formula & symmetry & case & method & remark & result & observed \\
\hline
CaHf₂O₅ & No. 14 & - & r2SCAN & - & shear modulus G 110 GPa; Young's modulus 277 GPa & - \\
LaZnSbO & No. 129 & - & r2SCAN+rVV10 & - & ΔH_f -1.97 eV/atom & - \\
TbNi2Al3 & P6/mmm & - & r2SCAN & - & electron-phonon resistivity at 300 K along the direction of highest conductivity 9.11 uOhm cm; ratio of the resistivity along the least conductive direction to that along the most conductive 2.43; phonon-limited resistivity at 77 K from the Ziman formula (r2SCAN) 2.04 uOhm cm; temperature coefficient of the phonon-limited resistivity at 300 K in r2SCAN 0.378 % per K; Drude relaxation time at 300 K (r2SCAN) 21.9 fs; unscreened plasma frequency ω_p from the r²SCAN functional 3.86 eV & - \\
MoO₃ & No. 26 & - & r2SCAN & - & shear modulus G 39.6 GPa; Young's modulus 83.8 GPa & - \\
Zr₆TaN₇ & No. 148 & - & anisotropic Eliashberg theory in r2SCAN & - & r2SCAN superconducting critical temperature from the anisotropic Eliashberg equations 18.0 K & - \\
SrMg₃Cd₂ & No. 191 & - & r2SCAN & - & net spin moment 0.00 Bohr magnetons per atom & - \\
GeNb₂Te₄ & No. 14 & temperature: 300 & r2SCAN+rVV10 & - & κ_lat along the highest-conductivity axis (T = 300 K, r2SCAN+rVV10) 13.5 W/m-K; isotropic average of the lattice thermal conductivity tensor at 300 K without isotopic disorder (phonon Boltzmann equation, r2SCAN meta-GGA) 9.46 W/m-K; r2SCAN BTE 4ph share of heat-carrying phonon scattering at T = 300 K 3.0 %; phonon MFP at 50% of cumulative κ_L at 300 K from the Boltzmann transport equation with r2SCAN 86.7 nm; BTE-calculated LTC along the a axis at 300 K using r2SCAN 13.51 W/m-K; lattice thermal conductivity along the b axis at 300 K (BTE, r2SCAN) 12.98 W/m-K & - \\
Ag2InGaTe4 & I-4 & temperature: 600, bands: hse06, carriers: holes, doping: 19 & r2SCAN's bands fitted to HSE06's (with spin-orbit coupling) & - & E_g used (HSE06+SOC) 0.88 eV & - \\
Cs₂SnI₆ double perovskite & - & - & r2SCAN+rVV10 & - & ΔH_f -1.08 eV/atom & - \\
HgInO₂ & No. 166 & - & r2SCAN & - & net spin moment 0.00 Bohr magnetons per atom & - \\
MgBe₃Te₄ & No. 121 & (110)-oriented surface & r2SCAN & - & surface formation energy 0.38 J/m² & - \\
Co₃Ge₄Si₃ & No. 229 & - & r2SCAN & - & calculated band gap 0.00 eV & - \\
KNaPtTe & Pmmn & - & r2SCAN & - & net spin moment 0.00 Bohr magnetons per atom & - \\
Pt₆SbAsTe₂ & No. 160 & - & r2SCAN & - & V/N 20.6 Å^3/atom & - \\
ScTc2SiC & Cmcm & - & a learned potential, harmonic, on a structure that the potential relaxed and DFT didn't & - & MLIP-predicted lowest ω_opt(Γ) (< 0 if imaginary) 136 cm^-1; MLIP highest zone-center phonon frequency without the non-analytical correction 859 cm^-1; lowest vibrational wavenumber among modes that double the unit cell (machine-learned force field, negative when imaginary) 77 cm^-1; imaginary soft-mode frequency from an ML potential (most negative value, 0 if none) -17 cm^-1; highest phonon wavenumber calculated with a machine-learning force field 859 cm^-1 & - \\
Zn₄GeTe₅ & No. 156 & - & r2SCAN+rVV10 & - & shear modulus G 25 GPa; Young's modulus 64 GPa & - \\
Be₃N₂ & No. 60 & temperature: 300 & Boltzmann equation in PET-MAD, on a structure that the potential relaxed and DFT didn't & - & coherence fraction κ_C/κ_L at 300 K (MLIP, BTE) 14.86 %; 4-phonon scattering normalised by total scattering for heat-transporting modes at 300 K (phonon Boltzmann equation, MLFF) 6.3 %; phonon mean free path at 50% cumulative lattice thermal conductivity at 300 K (BTE, machine-learning potential) 13.7 nm; κ_L along a at 300 K (MLIP, BTE) 11.28 W/m-K; phononic thermal conductivity κ_ph parallel to the crystallographic b axis at 300 K from the BTE with a machine learning potential (MLP) 13.46 W/m-K; c-axis lattice thermal conductivity at 300 K from the Boltzmann transport equation with a machine-learned potential 8.47 W/m-K & - \\
CuTi3S6 & R-3 & (0001) surface & r2SCAN & - & vacuum work function 4.70 eV & - \\
AlS & No. 58 & - & r2SCAN & - & TDDFT reflectance at 58.4 nm 5 %; TDDFT reflectance at 30.4 nm 0.16 %; TDDFT absorption depth at 58.4 nm 28.7 nm; TDDFT absorption depth at 30.4 nm 474.5 nm & - \\
chalcopyrite BeSiN₂ & No. 122 & temperature: 300, mass of: Si, mass: 9.0 & Boltzmann equation in r2SCAN, with Si's mass set to 9 & - & relative coherence contribution to the lattice thermal conductivity at 300 K (BTE, r2SCAN, one element's mass changed) 0.38 %; four-phonon contribution to the total scattering rate of heat-carrying phonons at 300 K with one element's mass modified (BTE, r2SCAN) 5.5 %; phonon mean free path at 50% cumulative lattice thermal conductivity at 300 K (BTE, r2SCAN, one element's mass changed) 158.0 nm; lattice thermal conductivity along the a axis at 300 K from the Boltzmann transport equation in r2SCAN with the atomic mass of one element changed 307.63 W/m-K; κ_L along b at 300 K (r2SCAN, phonon BTE, modified mass for one element) 307.63 W/m-K; c-axis lattice thermal conductivity at 300 K from the Boltzmann transport equation in r2SCAN with the atomic mass of one element altered 329.81 W/m-K & - \\
Y₂PSe & No. 123 & - & r2SCAN+rVV10 & - & net spin moment 0.00 Bohr magnetons per atom & - \\
Na₅Te & No. 59 & - & r2SCAN & - & net spin moment 0.00 Bohr magnetons per atom & - \\
orthorhombic GeS & Pnma & - & r2SCAN & - & density 3.93 g/cc; decomposition energy (negative if stable) 44 meV/atom; cohesion energy 3.67 eV/atom & density 4.2 g/cm³ (orthorhombic, B16 type), cohesive energy 715 kJ/mol (heats of formation) \\
Ba2C12HF & P-6m2 & - & r2SCAN & - & V/N 11.4 Å^3/atom & - \\
GdTiTaO₆ & No. 33 & - & r2SCAN+U & the magnetic order is undecided & maximum local moment m_max 6.88 μB; μ_0M_s 0.00 T; energy by which FM order is favored over the best competing order -1 meV per magnetic atom & - \\
YSc₂Se₃ & No. 164 & - & r2SCAN & - & incompressibility 86 GPa & - \\
Ti₄NbC₃N₂ & No. 166 & spin-orbit: if heavy & anisotropic Eliashberg theory in r2SCAN & - & anisotropic Eliashberg Tc with the r2SCAN functional (incl. SOC correction, if any) 1.9 K & - \\
MgNiO3 & R-3 & - & r2SCAN+U & - & shear modulus G 102 GPa; Young's modulus 259 GPa & - \\
ZnSi₃P₂ & No. 119 & - & HSE06 & - & N_v*K* (electrons, HSE06) 1.3; HSE06 electron effective mass along the lightest direction 0.21 m0; largest principal electron effective mass (HSE06) 1.41 m0; minimum same-k energy spacing from the lowest conduction band to the next near the conduction band minimum in HSE06 0.80 eV; assured Fermi surface complexity factor for electrons from HSE06 1.3; assured HSE06 electron DOS effective mass 0.36 m0 & - \\
LiTaW₃Si₈N₁₆ & No. 160 & - & r2SCAN & - & ΔH_f -1.12 eV/atom & - \\
MgAlSiP₃ & No. 8 & (312)-oriented surface & r2SCAN & - & surface formation energy 0.92 J/m² & - \\
Y2BiO2 & I4/mmm & - & r2SCAN, for the best-conducting or the mean polarisation & - & energy ħω_pl of the lowest plasma resonance (highest-conductivity or mean polarisation) 2.32 eV & - \\